Task: estimate the r2SCAN with half a core hole result for a hydroxyl's O at interstitial H (charge +1) in amorphous In-Zn oxide (In:Zn = 1:1) (remark: such values missed their lab check; a learned potential made the glass; some sites aren't minima in HSE06; most sites include a lasting rearrangement of the glass).
Answer: shift of the centroid of the O K-edge absorption (relative to the same atom without the defect, mean over the 3 sites where it's bonded to 1 In and 2 Zn) 1.51 eV and shift of the centroid of the O K-edge absorption (relative to the same atom without the defect, mean over the 3 sites where it's bonded to 3 Zn) 1.35 eV

Task: estimate the r2SCAN+rVV10 result for anatase TiO2 with 1 In for Ti and 1 V for Ti in 8 formula units (lowest arrangement found, stress-free, space group Cmm2) (remark: not checked against measurements).
Answer: effective coordination number of In 5.8, largest displacement of In from its ideal site 0.01 Å, mean bond length of V 1.798 Å, shortest bond of V 1.745 Å, effective coordination number of V 4.9 and largest displacement of V from its ideal site 0.28 Å

Task: estimate the r2SCAN with HSE06 band edges result for the point defect Ca(Dy) in cubic Dy₂O₃ (Wyckoff site 8a, coordination number 6 with O ligands, mean distance 2.28 Å, optimal growth conditions for this dopant, elemental-referenced chemical potentials -5.31 eV (Ca) and -7.83 eV (Dy)) (remark: the guest's 4f shell is frozen; not checked against measurements).
Answer: formation energy with Fermi level at valence band top (charge +1) 1.71 eV, formation energy with Fermi level at valence band top (charge -1) 2.58 eV and formation energy with Fermi level in mid gap -0.15 eV

Q: What does ωB97M-V/SMD//B3LYP-D4 give for the sixth transition state in the aqueous cleavage of the Si-O bond of SiF3-OAs(OH)2 (a cluster model of arsenic-doped oxide) by HF2⁻ (3 further explicit waters, etchant at 1 mol/L, associative path; at this point: Si-O breaks)?
A: The Si-O Wiberg bond order (bond to the leaving group) is 0.04, the intrinsic atomic orbital charge on the central Si is 2.08 e and the intrinsic atomic orbital charge on the leaving O is -0.82 e.

Q: What does PBE0-D3(BJ) give for the gas-phase reaction Sc(vinyl)3 → ScH(vinyl)2 + C2H2 (remark: not checked against measurements)?
A: The reaction enthalpy at 298 K is 212.2 kJ/mol and the reaction entropy at 298 K and 1 bar is 136 J/(mol K).

Q: What does RPBE//r2SCAN+rVV10 give for the reaction HfCl3* + F* → Hf vacancy + HfFCl3(g) at a top Hf atom (originally bonded to 6 F) on HfF₄(100) slab (surface unit cell of 1.52 nm²) (remark: not checked against measurements; a state may be metastable)?
A: The desorption energy of the etch product is -0.30 eV.

Task: estimate the scalar-relativistic PBE0 result for a pair of neutral Al and Sr atoms in vacuum (lowest-energy state found, zero impact parameter, as a function of c.m. collision energy) (remark: not checked against measurements).
Answer: distance of closest approach (at 1000 eV) 0.505 Å and distance of closest approach (at 3000 eV) 0.3293 Å

Q: What does r2SCAN give for interstitial P in ZnInGaO4 [R3m] (remark: this charge state isn't settled)?
A: The distance from the P atom to its nearest neighbour, O (charge +5) is 1.52 Å and the distance from the P atom to its nearest neighbour, O (charge +3) is 1.64 Å.

Task: estimate the LAK + Boltzmann transport with a constant mean free path result for hexagonal Mg₂Ni (r2SCAN lattice parameters and atomic positions) (remark: the same calculation in r2SCAN missed its lab check; the mean Hall coefficient's sign depends on the scattering that is assumed).
Answer: ordinary weak-field Hall coefficient at 295 K (negative if electron-like) (field along a) -0.600 ×10⁻¹⁰ m³/C, ordinary weak-field Hall coefficient at 295 K (negative if electron-like) (field along c) -3.39 ×10⁻¹⁰ m³/C and ordinary weak-field Hall coefficient at 295 K (negative if electron-like) (averaged over directions) -1.53 ×10⁻¹⁰ m³/C

Task: estimate the ωB97M-V/SMD//B3LYP-D4 with 12 explicit outer waters plus a DLPNO-CCSD(T) correction found without them result for the aqueous ligand substitution [TiCl₅(H₂O)]⁻ + Cl⁻ → [TiCl₆]²⁻ + H₂O (remark: the same calculation in ωB97M-V/SMD missed its lab check; the method's mean absolute error on like measurements is 2.3 log units).
Answer: log10 of the binding constant at 25 °C -3.2

Q: What does PBEsol + Boltzmann transport with a constant relaxation time give for Ga1 Zr1 [I4₁/amd, No. 141] (r2SCAN lattice parameters and atomic positions) (remark: the same calculation in r2SCAN missed its lab check on Hall coefficients for a constant mean free path; the mean Hall coefficient's sign depends on the scattering that is assumed; so anisotropic that a polycrystal's value can lie far from the mean)?
A: The ordinary weak-field Hall coefficient at 295 K (negative if electron-like) (field along a) is 0.317 ×10⁻¹⁰ m³/C, the ordinary weak-field Hall coefficient at 295 K (negative if electron-like) (field along c) is 0.969 ×10⁻¹⁰ m³/C and the ordinary weak-field Hall coefficient at 295 K (negative if electron-like) (averaged over directions) is 0.534 ×10⁻¹⁰ m³/C.

Q: What does PBEsol + Boltzmann transport give for ZrSi2-type HfSi₂ (remark: the same calculation in r2SCAN missed its lab check)?
A: The electron mean free path at 295 K, as ρλ over the phonon-limited resistivity (along a) is 15.5 nm, the electron mean free path at 295 K, as ρλ over the phonon-limited resistivity (along b) is 12.0 nm, the electron mean free path at 295 K, as ρλ over the phonon-limited resistivity (along c) is 15.0 nm, the current-weighted electron mean free path at 295 K (along a) is 17.2 nm, the current-weighted electron mean free path at 295 K (along b) is 13.0 nm and the current-weighted electron mean free path at 295 K (along c) is 16.5 nm.